Compound, System, Theory, Remark, Solution energy (taking up monoclinic HfO2 and giving off monoclinic ZrO2) [eV per Hf]
isolated slab with 6 metal-atom layers built from bulk ferroelectric Pca21 ZrO₂ in the (001) orientation, "polarization along the c axis, 1×2 cell, 2 added OH⁻ ions on the positive face and 2 added H⁺ ions on the negative face, 1 Hf_Zr in the 53 Å² cell, dopants in the middle layers", PBEsol on r2SCAN+rVV10 geometries, not checked against measurements, 0.009